[DFT (r2SCAN)] gallium dangling bond back-bonded to three nitrogen atoms near the interface of SiO2 with the (1-100) surface of GaN, 0.6 Å into the GaN from interface 1, Fermi level at the VBM of GaN, against H2 molecules (remark: one site in one model; not checked against measurements): formation energy from the H-passivated site (charge +1) = -1.15 eV, formation energy from the H-passivated site (charge 0) = 1.02 eV, formation energy from the H-passivated site (charge -1) = 4.15 eV